Simulation summary

## CdSb in F-43m
r2SCAN results
remark: doubtful: it includes the strain energy of another functional's geometry
E − E(Pbca): 252.6 meV/atom

## WO3 in Pm-3m
LDA results
E − E(Pbca): 22.63 meV/atom

## anatase TiO2 in I41/amd
rSCAN results
remark: doubtful: it includes the strain energy of another functional's geometry
E − E(Pbca): -5.37 meV/atom

## HfO2 in P42/nmc
PBE results
remark: doubtful: it includes the strain energy of another functional's geometry
E − E(Pbca): 50.41 meV/atom